First-principles data

With r2SCAN, we obtain for Ag₅S₇Si₂ in Cc, #9 a mean Bader charge (Ag) of 0.48 e, a mean Bader charge (Si) of 2.66 e and a mean Bader charge (S) of -1.10 e. With r2SCAN, we obtain for Mg3Cu4P4 in Immm a mean Bader charge (Mg) of 1.67 e, a mean Bader charge (Cu) of 0.10 e and a mean Bader charge (P) of -1.35 e. With r2SCAN, we obtain for HfAsS in Immm a mean Bader charge (Hf) of 2.00 e, a mean Bader charge (As) of -0.84 e and a mean Bader charge (S) of -1.16 e. With r2SCAN, we obtain for V6CrSn in Pm-3 a mean Bader charge (V) of 0.31 e, a mean Bader charge (Cr) of -0.58 e and a mean Bader charge (Sn) of -1.25 e. With r2SCAN, we obtain for CsIrWO6 in Imma a mean Bader charge (Cs) of 0.92 e, a mean Bader charge (Ir) of 2.17 e, a mean Bader charge (W) of 3.16 e and a mean Bader charge (O) of -1.04 e. With r2SCAN+rVV10, we obtain for AsBr₆CdCs in P312, #149 a mean Bader charge (Cs) of 0.87 e, a mean Bader charge (Cd) of 1.10 e, a mean Bader charge (As) of 1.08 e and a mean Bader charge (Br) of -0.51 e. With r2SCAN+rVV10, we obtain for BiGdI₂O₂ in P4mm, #99 a mean Bader charge (Gd) of 2.08 e, a mean Bader charge (Bi) of 1.79 e, a mean Bader charge (O) of -1.31 e and a mean Bader charge (I) of -0.62 e. With r2SCAN, we obtain for YNi2Ir3 in P6/mmm a mean Bader charge (Y) of 1.88 e, a mean Bader charge (Ni) of 0.02 e and a mean Bader charge (Ir) of -0.64 e. With r2SCAN+rVV10, we obtain for C13H9CoNO5 in C2/c a mean Bader charge (N) of -0.75 e, a mean Bader charge (H) of 0.09 e, a mean Bader charge (Co) of 1.49 e, a mean Bader charge (C) of 0.32 e and a mean Bader charge (O) of -1.15 e. With r2SCAN+rVV10, we obtain for C₇H₆N₂S₂ in P2₁/c, #14 a mean Bader charge (C) of 0.02 e, a mean Bader charge (H) of 0.19 e, a mean Bader charge (N) of -0.82 e and a mean Bader charge (S) of 0.17 e. With r2SCAN+rVV10, we obtain for CdCl₆Hf in P3̄1c, #163 a mean Bader charge (Cd) of 1.23 e, a mean Bader charge (Hf) of 2.51 e and a mean Bader charge (Cl) of -0.62 e. Calculations on K2MgP2S6 in P21/c with r2SCAN+rVV10 yield a mean Bader charge (K) of 0.86 e, a mean Bader charge (Mg) of 1.70 e, a mean Bader charge (P) of 1.37 e and a mean Bader charge (S) of -1.02 e. With r2SCAN, we obtain for Pd₈SSn₂ in Immm, #71 a mean Bader charge (Pd) of -0.16 e, a mean Bader charge (Sn) of 0.83 e and a mean Bader charge (S) of -0.38 e. With r2SCAN+rVV10, we obtain for Sn3GeSe4 in Pm a mean Bader charge (Sn) of 0.88 e, a mean Bader charge (Ge) of 0.66 e and a mean Bader charge (Se) of -0.83 e. Calculations on Fr₃LaO₆Sb₂ in P3̄m1, #164 with r2SCAN yield a mean Bader charge (Fr) of 0.83 e, a mean Bader charge (La) of 2.21 e, a mean Bader charge (Sb) of 1.69 e and a mean Bader charge (O) of -1.35 e. With r2SCAN, we obtain for Ba₃Ir₂O₉Zn in P6₃/mmc, #194 a mean Bader charge (Ba) of 1.62 e, a mean Bader charge (Zn) of 1.45 e, a mean Bader charge (Ir) of 1.89 e and a mean Bader charge (O) of -1.12 e. With r2SCAN, we obtain for LaPPt in P6₃/mmc, #194 a mean Bader charge (La) of 1.70 e, a mean Bader charge (Pt) of -0.94 e and a mean Bader charge (P) of -0.76 e. With r2SCAN, we obtain for CNi₂Rh₄Sc₂ in I4/mmm, #139 a mean Bader charge (Sc) of 1.61 e, a mean Bader charge (Ni) of -0.08 e, a mean Bader charge (Rh) of -0.57 e and a mean Bader charge (C) of -0.77 e. Calculations on Li4NiGeO6 in C2 with r2SCAN+U yield a mean Bader charge (Li) of 0.90 e, a mean Bader charge (Ni) of 1.52 e, a mean Bader charge (Ge) of 2.50 e and a mean Bader charge (O) of -1.27 e. Calculations on Ag₂AlCuO₄ in P2/m, #10 with r2SCAN+U yield a mean Bader charge (Ag) of 0.54 e, a mean Bader charge (Cu) of 1.40 e, a mean Bader charge (Al) of 2.58 e and a mean Bader charge (O) of -1.27 e. Calculations on Hg₂SeTe in P4̄m2, #115 with r2SCAN+rVV10 yield a mean Bader charge (Hg) of 0.30 e, a mean Bader charge (Te) of -0.15 e and a mean Bader charge (Se) of -0.44 e. Calculations on B₂Cs₃O₆Sr in P3̄m1, #164 with r2SCAN yield a mean Bader charge (Cs) of 0.85 e, a mean Bader charge (Sr) of 1.66 e, a mean Bader charge (B) of 2.39 e and a mean Bader charge (O) of -1.50 e. With r2SCAN, we obtain for Au₅Ba₂Si₂ in P4/mmm, #123 a mean Bader charge (Ba) of 1.42 e, a mean Bader charge (Au) of -0.93 e and a mean Bader charge (Si) of 0.91 e. With r2SCAN, we obtain for Ca2Pt4Sn3Sb in P-4m2 a mean Bader charge (Ca) of 1.48 e, a mean Bader charge (Pt) of -1.25 e, a mean Bader charge (Sn) of 0.57 e and a mean Bader charge (Sb) of 0.33 e. Calculations on V5WAl2 in Pbam with r2SCAN yield a mean Bader charge (V) of 0.28 e, a mean Bader charge (W) of -1.50 e and a mean Bader charge (Al) of 0.04 e. Calculations on CuO₄Se in C222₁, #20 with r2SCAN+U yield a mean Bader charge (Cu) of 1.33 e, a mean Bader charge (Se) of 3.00 e and a mean Bader charge (O) of -1.08 e. With r2SCAN, we obtain for Ni3S4 in C2/m a mean Bader charge (Ni) of 0.75 e and a mean Bader charge (S) of -0.57 e. Calculations on LiSe₄TiV in Cm, #8 with r2SCAN yield a mean Bader charge (Li) of 0.90 e, a mean Bader charge (Ti) of 1.73 e, a mean Bader charge (V) of 1.40 e and a mean Bader charge (Se) of -1.01 e. With r2SCAN+rVV10, we obtain for C₁₁H₁₄BCoF₄ in Cc, #9 a mean Bader charge (Co) of 0.80 e, a mean Bader charge (B) of 2.52 e, a mean Bader charge (C) of -0.12 e, a mean Bader charge (H) of 0.10 e and a mean Bader charge (F) of -0.87 e. With r2SCAN, we obtain for TaNbFe2 in Fm-3m a mean Bader charge (Ta) of 0.75 e, a mean Bader charge (Nb) of 0.85 e and a mean Bader charge (Fe) of -0.80 e. Calculations on H₅Na₃O₁₆Se₄ in P1̄, #2 with r2SCAN yield a mean Bader charge (Na) of 0.91 e, a mean Bader charge (H) of 0.66 e, a mean Bader charge (Se) of 2.98 e and a mean Bader charge (O) of -1.12 e. With r2SCAN+rVV10, we obtain for Br₄Cs₂I₂Pa in C2/m, #12 a mean Bader charge (Cs) of 0.86 e, a mean Bader charge (Pa) of 2.24 e, a mean Bader charge (I) of -0.63 e and a mean Bader charge (Br) of -0.67 e.